Within r2SCAN+U, TiBO₃ (titanium borate) (C2/c, no. 15) is found to have a √⟨u_a²⟩ of Ti at 298 K of 0.061 angstrom, an rms displacement of Ti along the b axis at 298 K of 0.061 angstrom, a 298 K rms displacement ⟨u_c²⟩^(1/2) of titanium atoms of 0.061 angstrom, a √⟨u_a²⟩ of B at 298 K of 0.065 angstrom, an rms displacement of B along the b axis at 298 K of 0.063 angstrom and a 298 K rms displacement ⟨u_c²⟩^(1/2) of boron atoms of 0.071 angstrom.